Formula; Method; Remark; Em of the substitutional Cr–Au vacancy pair along [-111] [eV]
Cr transport along the Σ7 symmetric tilt grain boundary of fcc Au (boundary plane (321), tilt axis [-111]); r2SCAN; this method missed its lab check; 0.51